First-principles data

monoclinic ordered WS1.25Se0.75 in No. 6, 45% unlike-species pairs, Pm ordering by SCAN (remark: doubtful: it includes the strain energy of another functional's geometry) => relative energy taking the Pm atomic ordering with 35% unlike-species pairs as zero -5.768 meV/atom